Simulation summary

At the HSE06 hybrid DFT level, rhombohedral InSbF6 (R-3) shows a V/N of 17.6 A^3/atom.

At the SevenNet-0 (machine-learned potential) level, tetragonal IrAlO4 (I4_1md) shows a V/N of 10.1 A^3/atom.